When the (11-20) surface of Al2PAs in R3m (9.9 Å film) is calculated with PBE+D3(BJ), the calculated smallest direct gap is 1.183 eV.

When the (010) facet of SiGe₂N₄ in P2₁/m (slab thickness = 7.6 Å) is calculated with PBE0@PBE, the calculated smallest direct gap is 2.929 eV.

We ran PBE0@PBE on AlTlPAs in P3m1 and found that its calculated smallest direct gap is 1.344 eV.

We ran PBE on the (010) facet of ordered Sn₀.₂Ge₀.₈Se₀.₄Te₀.₆ in Cm (slab thickness = 6.2 Å) (remark: doubtful) and found that its calculated smallest direct gap is 0.530 eV.

We ran PBEsol on a (110) surface slab of GaP (ca. 8 Å thick, outermost phosphorus exchanged for arsenic) and found that its calculated smallest direct gap is 1.524 eV.

When the (100) facet of CsO₃Cl in Pmn2₁ (slab thickness = 6.6 Å) is calculated with PW91, the calculated smallest direct gap is 5.587 eV.

We ran B3LYP on the (112̄0) facet of CuLiS in P6₃/mmc (slab thickness = 7.8 Å) and found that its calculated smallest direct gap is 3.880 eV.

When a 2D form of VAsO₅ in P1̄ (2-layer stack) is calculated with LDA+U, the calculated smallest direct gap is 1.565 eV.

We ran PBE on the (001) facet of rutile HfO₂ in P4₂/mnm (slab thickness = 14.6 Å) and found that its calculated smallest direct gap is 3.577 eV. Measurements on bulk HfO2 (phase not stated) find a smallest direct gap of 5.9 eV.

We ran HSE06@PBE on the (101̄1) facet of corundum-type Ga₂O₃ (slab thickness = 4.2 Å) and found that its calculated smallest direct gap is 3.943 eV. When bulk Ga2O3 (α (corundum), R-3c) is measured, the smallest direct gap is 5.3 eV.

We ran r2SCAN+D3(BJ)-ATM on CuGaS2 in Pmn21 (remark: doubtful: the gap is so narrow that the bands may be crossed or inverted) and found that its calculated smallest direct gap is 0.125 eV. In the lab, CuGaS2 (chalcopyrite, I-42d) shows a band gap of 2.43 eV (300 K).

When the (112̄0) facet of ordered In₀.₄Ga₀.₂Al₀.₄P in R3m (slab thickness = 8.0 Å) is calculated with LDA, the calculated smallest direct gap is 1.599 eV.